DFT results

- Nb2CN (100) surface (C2/m), 6.7 Å thick film: r²SCAN+rVV10 E_vac − EF 3.40 eV
- LaSi2NbO8 (I-4m2), (100) surface, 10.4 Å film: DFT (PBE) electron affinity 4.52 eV
- LiMg7 (P-6m2), Cd substituting for Mg (site 3 of 3), under +0.5% of biaxial strain in the (0001) plane, 1 in 21: DFT-LDA (remark: doubtful: it includes the strain energy of another functional's geometry) ΔE_sub -0.27 eV
- alpha-sodium metavanadate (001) surface (C2/c), 5.6 Å thick film: DFT-LDA (remark: doubtful: it includes the strain energy of another functional's geometry) γ_surf 0.51 J/m²